Calculated properties

Mg5MnSe6 (space group C2/m) / r2SCAN / mean Bader basin volume (Mg) 6.1 Å³ / mean Bader basin volume (Mn) 12.5 Å³ / mean Bader basin volume (Se) 33.7 Å³